{"compound": "LuBe2B2C", "space_group": "I4/mmm", "method": "DFT-r2SCAN", "formation enthalpy [eV atom⁻¹]": -0.27}